DFT results

With HSE06 on r2SCAN geometries, we obtain for an O atom (bonded to 1 In, 1 Ga and 1 Zn; 2.61 Å from the defect) at interstitial H (charge -1; as H on metal; nearest metals Ga at 1.7 Å, Zn at 1.8 Å, Zn at 2.6 Å, In at 3.0 Å and Ga at 3.1 Å) in a-InGaZnO4 obtained at a quenching rate of 270 K ps⁻¹ (remark: such values missed their lab check; a learned potential made the glass; usually not the lowest form at this charge) a ¹⁷O quadrupolar coupling constant C_Q of 5.41 MHz.